First-principles data

1. HfO2(-111) (monoclinic, hydroxylated, 2.3 terminal OH nm⁻² + 2.3 bridging OH nm⁻²), surface O atom (bonded to H and Hf, and to Si of the adsorbate; 0.2 Å above the adsorbate-free surface's top heavy atom) beside intact adsorbed SiCl2, coverage 0.76 per nm²: r²SCAN ΔSCF on r²SCAN+rVV10 geometries (remark: its lab check passed, but had no case like this; at best metastable, as a reacted form is lower) O 1s core-level binding energy (CLBE, from the surface's pre-adsorption vacuum level, aligned to one measured peak) 537.54 eV, XPS chemical shift of O 1s from the substrate component 2.33 eV, initial-state term of ΔEB(O 1s) relative to the substrate line 1.32 eV, final-state relaxation term in BE(O 1s) − BE(substrate O 1s) 1.01 eV
2. 0.25 ML O(hcp)/Ru(0001)-(2×2), O atom (in CH3O; bonded to C, and to 3 Ru of the surface) of the adsorbed product of the step MeOH → OMe* + H* (MeOH dissociates at a bond to H), coverage 0.99 per nm²: RPBE ΔSCF on r²SCAN+rVV10 geometries (remark: the product may have lower forms) O 1s binding energy (referenced to the Fermi level, calibrated to one measured line) 531.44 eV